{"compound": "S substituted for the threefold N of a dangling bond backed by two Ga and one Al, near the interface of SiO2 with the polar faces of Al0.25Ga0.75N", "system": "1.1 Å into the Al0.25Ga0.75N from interface 2, the N face, (000-1), of Al0.25Ga0.75N against SiO2", "method": "HISS", "remark": "one site in one model; not checked against measurements", "passivation reaction energy (negative if exothermic) exchanging atoms with orthorhombic S8 and N2 molecules (Fermi level at mid-gap of Al0.25Ga0.75N) [eV]": -1.54}